{"compound": "ScZnInO4", "space_group": "Imma", "method": "DFT-r2SCAN", "E_f [eV atom⁻¹]": -2.45}
{"compound": "Ni3In2Ag", "space_group": "P6/mmm", "method": "MACE-MPA-0 (machine-learned potential)", "mean atomic volume [Å^3/atom]": 17.3}